MACE-MPA-0 (machine-learned potential) run on MnNiIrSn (space group Pmmm) finished: minimum optical phonon frequency ω_min at the Γ point (imaginary modes negative) = 106.3 cm⁻¹
BEEF-vdW run on ordered MgSn0.5Si0.5As2 (space group I-4) finished: formation energy = -0.3 eV per atom